r2SCAN+rVV10 run on AgCa5Cl12 in C2/m finished: net magnetic moment μ = 0.06 Bohr magnetons per atom
r2SCAN run on In6Ni6Sc in Immm finished: net magnetic moment μ = 0.08 Bohr magnetons per atom
r2SCAN+U run on NaFeSO4F in C2/c finished: net magnetic moment μ = 0.00 Bohr magnetons per atom
r2SCAN run on AuSb2O6 in P4_2/mnm finished: net magnetic moment μ = 0.00 Bohr magnetons per atom
r2SCAN run on AlNiLa3 in P4_2/mnm finished: net magnetic moment μ = 0.22 Bohr magnetons per atom
r2SCAN run on PuNaK2F8 in I4/mmm finished: net magnetic moment μ = 0.25 Bohr magnetons per atom
r2SCAN run on GaCrNbC in P-6m2 finished: net magnetic moment μ = 0.00 Bohr magnetons per atom
r2SCAN run on ScY3 in P6_3/mmc finished: net magnetic moment μ = 0.69 Bohr magnetons per atom
r2SCAN+U run on CuMn2P3O12 in P-1 finished: net magnetic moment μ = 0.00 Bohr magnetons per atom
r2SCAN run on FeYGe3 in Cmmm finished: net magnetic moment μ = 0.00 Bohr magnetons per atom
r2SCAN run on GaNi3Mn2 in P-3m1 finished: net magnetic moment μ = 1.61 Bohr magnetons per atom
r2SCAN run on Mg14CoZn in Amm2 finished: net magnetic moment μ = 0.09 Bohr magnetons per atom